DFT results

Calculations on gaseous MnCp(C2Me2)(CO)⁺ (doublet, cation of: (2-butyne)(carbonyl)(cyclopentadienyl)manganese) with ωB97X-D3(BJ) (remark: a ground state's spin is unsure) yield a ZPE correction of 4.970 eV. With ωB97X-D3(BJ), we obtain for gaseous AsCl2(hmds)⁺ (doublet, cation of: (bis(trimethylsilyl)amino)dichloroarsine) a ZPE correction of 6.359 eV.